1. (221)-oriented tetragonal FeIr2Th surface (#123): DFT (r2SCAN) (remark: perhaps lowered by a distortion) surface energy σ 1.26 J/m2
2. (11-20)-oriented hexagonal IrZn15 surface (#187): DFT (r2SCAN) surface energy σ 0.88 J/m2
3. (011)-oriented orthorhombic AlO5Ti2 surface (#63): r2SCAN+rVV10 surface energy σ 1.23 J/m2
4. (001)-oriented monoclinic Ag2CdS3SeSn surface (#8): DFT (r2SCAN) surface energy σ 0.26 J/m2
5. (001)-oriented orthorhombic Mg5SnY6 surface (#65): DFT (r2SCAN) surface energy σ 1.07 J/m2
6. (111)-oriented cubic scandium digermanate surface (#227): DFT (r2SCAN) surface energy σ 1.60 J/m2
7. (10-10)-oriented hexagonal HfN2W surface (#187): DFT (r2SCAN) surface energy σ 2.16 J/m2
8. (0001)-oriented rhombohedral SSb2Te2 surface (#166): r2SCAN+D4 surface energy σ 0.13 J/m2
9. (100)-oriented cubic Ca4Sb2Te surface (#227): r2SCAN+rVV10 (remark: may be polar) surface energy σ 0.69 J/m2
10. (203)-oriented tetragonal CuRbTe2 surface (#129): r2SCAN+rVV10 surface energy σ 0.38 J/m2
11. (10-10)-oriented hexagonal CuIn3Sc5 surface (#193): r2SCAN+rVV10 surface energy σ 1.50 J/m2
12. ErRhP (I41md), (101) surface: DFT (r2SCAN) surface energy σ 1.57 J/m2
13. (101)-oriented tetragonal Al2Ba2F11K surface (#139): DFT (r2SCAN) surface energy σ 0.38 J/m2
14. (010)-oriented orthorhombic aluminum orthotantalate surface (#60): DFT (r2SCAN) surface energy σ 1.40 J/m2
15. (111)-oriented tetragonal Ba3CdO surface (#140): r2SCAN+rVV10 surface energy σ 0.56 J/m2
16. (0001)-oriented trigonal Bi2CaMg2 surface (#164): DFT (r2SCAN) surface energy σ 0.54 J/m2
17. (11-20)-oriented trigonal AlN27Sc18Y8 surface (#156): DFT (r2SCAN) surface energy σ 2.50 J/m2
18. (210)-oriented triclinic Ba24CrO36Zr5 surface (#2): DFT (r2SCAN) surface energy σ 0.67 J/m2
19. (100)-oriented monoclinic dialuminum tritelluride surface (#9): DFT (r2SCAN) (remark: may be polar) surface energy σ 0.41 J/m2
20. Zr4NbTe4 (I4/m), (110) surface: DFT (r2SCAN) surface energy σ 0.41 J/m2
21. (111)-oriented antiperovskite CdNNi3 surface, no spin: DFT (LDA) surface energy σ 1.90 J/m2
22. (01-12)-oriented rhombohedral BiSbSiZn surface (#160): r2SCAN+rVV10 (remark: perhaps lowered by a distortion) surface energy σ 0.48 J/m2
23. CsHgScTe3 (Cmcm), (130) surface: r2SCAN+rVV10 surface energy σ 0.33 J/m2
24. (001)-oriented tetragonal Hg2Se4Sn surface (#82): r2SCAN+rVV10 surface energy σ 0.36 J/m2